DFT results

Nb5Ge3 (I4/mcm, no. 140) / optB86b-vdW / mean atomic volume: 16.6 A^3/atom
NaAlGe (P4/nmm, no. 129) / rev-vdW-DF2 / longitudinal sound velocity: 4.58 km s⁻¹ / shear wave velocity: 2.62 km s⁻¹ / θD: 312 K